DFT results

DFT (PBE) run on CuGaMgS4Zn (I-4, No. 82) finished: excess enthalpy over a mechanical mixture of I-42m CuZn2GaS4 and I-42m CuMg2GaS4 = 0.715 meV atom⁻¹, direction-averaged hole mass mh (harmonic mean) = 0.644 mₑ